Simulation summary

- ordered Ga₀.₅Al₀.₅Bi(110) surface in I-42d, tetragonal, 4.5 Å film: GGA-PBEsol valence band maximum below the vacuum level 4.54 eV